DFT results

dissociation of adsorbed AlH3I into AlH3* and I* on Al-terminated Al3Ta(110) by rev-vdW-DF2 (remark: this method puts whole depositions too far uphill) -> reaction energy for separately adsorbed reactants and products -0.11 eV
amorphous ternary oxide containing indium and zinc in a mole ratio of 5 to 1, O atom (of a hydroxyl; neighbours Zn at 2.03 Å (which has 5 O), In at 2.18 Å (6 O), In at 2.36 Å (6 O); H at 1.000 Å; 1.0 Å from the defect) at interstitial H (charge -1; as a hydroxyl; nearest metals Zn at 2.5 Å, In at 2.6 Å, In at 2.8 Å, In at 2.9 Å and In at 2.9 Å) by r2SCAN ΔSCF (remark: a learned potential made the glass; it may ionize in a larger cell; metals trap two of the electrons, and in HSE06 such forms are almost never as stable as charge +1; includes a lasting rearrangement of the glass; without the cell's charged background, about 0.2 eV higher per unit of positive charge) -> oxygen 1s core-level binding energy minus its mean value in the film without defects 0.93 eV
hydroxylated α-cristobalite SiO2(101) with 4.9 single silanols per nm², reaction O-WF5* + GeH4 → O-WHF4* + GeH3F (ligand swap with a co-reactant; following O-H* + WF6 → O-WF5* + HF; the grafted W is bonded to one O of the surface), A = 1.63 nm² per surface cell by transition-state theory on HSE06-D3(BJ)//r2SCAN+rVV10 (remark: not checked against measurements; the products lie above the transition state) -> lg(r/s⁻¹) per free surface site, gas → TS, 1 Torr, 100 °C -14.0, lg(r/s⁻¹) per free surface site, gas → TS, 1 Torr, 200 °C -10.7, lg(r/s⁻¹) per free surface site, gas → TS, 1 Torr, 300 °C -8.6, lg(r/s⁻¹) per free surface site, gas → TS, 1 Torr, 400 °C -7.0, log10 of the surface reaction rate constant in s⁻¹, starting from the adsorbed state, at 100 °C -8.3, log10 of the surface reaction rate constant in s⁻¹, starting from the adsorbed state, at 200 °C -4.3
fluorinated α-Al2O3(0001) with 15.3 F/nm², top Al atom (originally bonded to 3 O and 3 F) carrying 3 C2H5 (the surface has 3 F fewer), surface area of 1.37 nm² per cell by r2SCAN+rVV10 -> Al Bader charge 2.37 e, total net charge on the ligands (Bader) -2.29 e, outward movement of the Al atom 2.76 Å, length of the shortest bond between Al and a surface atom 2.14 Å, remaining back-bond count of the Al atom to the surface 1
GaAl7N8 (Cm), Ni on Ga's site, an ordered alloy, in the growth that favours it most, with chemical potentials relative to the elements of -0.66 eV for Ni and -0.27 eV for Ga by r2SCAN with HSE06 band edges (remark: the defect may not keep this charge in a larger cell; an unsure finite-size correction; not checked against measurements) -> formation energy in the +3 charge state with the Fermi level at the valence band maximum 3.10 eV
amorphous Si4O5N2 with one added Na atom, q = 0 e, averaged over the simulation cells by HSE06 on r2SCAN geometries (remark: not checked against measurements; a learned potential made the glass; charge or spin leaves the guest in some cells) -> energy barrier to migrate 10 Å from the most stable site 1.40 eV
the reaction Co(tmeda)* → Co* + tmeda* on Si-terminated CoSi2(111) precovered with 16.1 Si per nm², 1.12 nm² cell, tmeda: tetramethylethylenediamine by harmonic transition-state theory on RPBE//rev-vdW-DF2 -> log10(kf/s⁻¹) at 200 °C 3.6, log10(kf/s⁻¹) at 300 °C 5.3, log10(kf/s⁻¹) at 400 °C 6.5, log10 of the reverse rate constant in s⁻¹ at 300 °C, per site at unit coverages 13.1
gas-phase oxidative addition Ir(C2H4)Cp + H2O → IrH(C2H4)Cp(OH) by r2SCAN-D4//ωB97X-D3(BJ) (remark: the same calculation in ωB97M-V missed its lab check on activation energies) -> enthalpy barrier at 298 K with respect to the free reactants on the singlet potential energy surface -16.1 kJ mol⁻¹